DFT results

When the (110) surface of Co3Pt4Cu in P4/mmm (5.7 Å film) is calculated with r²SCAN+rVV10, the magnetic moment per atom is 1.0 Bohr magnetons per atom.
We ran r²SCAN+SOC on Ni on the Zn site (Ni_{Zn}) (site 3 of 3) in magnesium lanthanum zinc silicide MgLa2Zn4Si3 in P-4m2, no. 115 (12.5% Ni) (remark: doubtful) and found that its density of states within about 0.4 eV of the Fermi energy is 0.239 states/eV per atom.